Q: What does DFT (r2SCAN) give for copper substituting for silicon at the (211) twin boundary in C11b MoSi2 (lowest-energy site, one solute atom per 0.85 nm²)?
A: The shortest Cu-Si distance from the solute is 2.41 Å, the shortest Cu-Mo distance from the solute is 2.74 Å, the Bader charge of the Cu solute is -0.03 e and the Voronoi volume of the Cu solute is 15.1 Å³.

Q: What does DFT (r2SCAN) give for substitutional Cu on the Si site at the Si-terminated CoSi2(111)/β-Si3N4(0001) coincidence interface (most favorable segregation site, 1 solute per 0.49 nm², supercell with 4:1 surface cells, rotation angle 0°, in-plane strains in Si3N4 of -1.2% and -1.2%) (remark: an idealized interface, with no sites tried inside the Si3N4)?
A: The shortest Cu-Si distance from the solute is 2.30 Å, the shortest Cu-Co distance from the solute is 2.37 Å, the Bader charge of the Cu solute is -0.01 e and the Voronoi volume of the Cu solute is 13.5 Å³.

Q: What does DFT (r2SCAN) give for Cu substitution for Ni at the (011) TB in MnP-type NiSi (lowest-energy site, one solute atom per 0.66 nm²)?
A: The shortest Cu-Si distance from the solute is 2.38 Å, the shortest Cu-Ni distance from the solute is 2.57 Å, the Bader charge of the Cu solute is -0.12 e and the Voronoi volume of the Cu solute is 12.7 Å³.